Computed values

Task: estimate the DFT (r2SCAN) result for Hf<sub>6</sub>C<sub>5</sub>H (C2/m).
Answer: calculated band gap 0.00 eV

Q: What does r2SCAN+rVV10 give for BaSrCdMoO<sub>6</sub> (R-3)?
A: The density is 6.31 g/cm³, the energy above competing phases is 11 meV/atom and the cohesive energy is 5.41 eV/atom.

Task: estimate the hybrid DFT (HSE06) result for Bi<sub>2</sub>Cu<sub>4</sub>O<sub>5</sub> (bismuth copper oxide) (C2).
Answer: calculated band gap 1.65 eV

Q: What does r2SCAN+U give for KFeSi<sub>4</sub>O<sub>10</sub> (P2<sub>1</sub>2<sub>1</sub>2)?
A: The bulk modulus is 41 GPa.

Task: estimate the r2SCAN+rVV10 result for CsCu<sub>4</sub>Sn<sub>2</sub> intermetallic (R-3m).
Answer: volume 22.0 Å³ per atom

Task: estimate the r2SCAN+rVV10 result for a (110)-oriented surface of Hf<sub>6</sub>AgHg intermetallic (Pm-3).
Answer: surface energy 2.26 J/m²

Task: estimate the hybrid DFT (HSE06) result for SrLa<sub>7</sub>Ti<sub>8</sub>Sb<sub>8</sub>O<sub>48</sub> (P1) (remark: the magnetic order is undecided).
Answer: net magnetic moment 0.01 μB per atom

Q: What does DFT (r2SCAN) give for a (001)-oriented surface of NaLa(CN<sub>2</sub>)<sub>2</sub> (I422)?
A: The surface energy is 0.71 J/m².

Q: What does HSE06, as a correction to r2SCAN give for the (10-10) surface of Ca3Ga3TaSi2O14 (P321) (against: SiC)?
A: The ionisation energy by HSE06 is 8.74 eV and the electron affinity by HSE06 is 2.86 eV.

Q: What does DFT (r2SCAN) give for a (01-1)-oriented surface of Cu<sub>15</sub>CdZnB<sub>15</sub>S<sub>32</sub> (P1)?
A: The surface energy is 0.37 J/m².

Task: estimate the DFT (r2SCAN) result for a neutral O monovacancy in KSr<sub>3</sub>Ir<sub>2</sub>Ta<sub>2</sub>O<sub>12</sub> (Pn-3).
Answer: change of the net moment by a vacancy -0.09 μB

Task: estimate the DFT (r2SCAN) result for Hf<sub>2</sub>Rh<sub>2</sub>SnTe (hafnium rhodium tin telluride) (P-4m2).
Answer: net magnetic moment 0.00 μB per atom

Q: What does RPBE give for a (112)-oriented surface of TiCuGe (titanium copper germanide) (I4/mmm) (slab: large)?
A: The adsorption energy of H by RPBE is -0.26 eV, the adsorption energy of N by RPBE is -0.32 eV and the adsorption energy of H less that of N by RPBE is 0.06 eV.

Q: What does DFT (r2SCAN) give for a (3-2-12)-oriented surface of Y<sub>3</sub>Pt<sub>4</sub> intermetallic (R-3)?
A: The work function is 3.56 eV.

Q: What does derived from HSE06, and from the study of doping limits (r2SCAN, against HSE06's band edges) give for RhTaO<sub>4</sub> (rhodium tantalum oxide) (P2/c)?
A: The span between the two doping limits is 0.89 eV.

Task: estimate the hybrid DFT (HSE06) result for Ag<sub>2</sub>CdSiSeS<sub>3</sub> (Cm).
Answer: calculated band gap 1.84 eV